MnMoP2 (space group P-3m1) | PET-OMat-S (machine-learned potential) | shear modulus (Hill average): 105.5 GPa | Young's modulus (Hill average): 260.7 GPa | elastic constant C11: 218.7 GPa | elastic constant C12: 83.47 GPa | elastic constant C13: 157.5 GPa | elastic constant C33: 370.8 GPa
LuSbO3 (space group R-3) | MACE-MPA-0 (machine-learned potential) | shear modulus (Hill average): 35.28 GPa | Young's modulus (Hill average): 85.48 GPa | elastic constant C11: 152.8 GPa | elastic constant C12: 68.01 GPa | elastic constant C13: 12.24 GPa | elastic constant C33: 48.71 GPa
ZrMo3Fe3Si6 (space group Cmm2) | PET-OMat-S (machine-learned potential) (remark: not the ground state) | shear modulus (Hill average): 93.52 GPa | Young's modulus (Hill average): 237.6 GPa | Poisson's ratio (Hill average): 0.270 | longitudinal speed of sound in a polycrystal: 6.831 km/s | transverse speed of sound in a polycrystal: 3.833 km/s | elastic Debye temperature: 522.6 K
Ba2InTaO6 (space group P4/mmm) | PET-OMat-S (machine-learned potential) | shear modulus (Hill average): 78.18 GPa | Young's modulus (Hill average): 196.2 GPa | elastic constant C11: 270.6 GPa | elastic constant C12: 88.00 GPa | elastic constant C13: 76.61 GPa | elastic constant C33: 194.4 GPa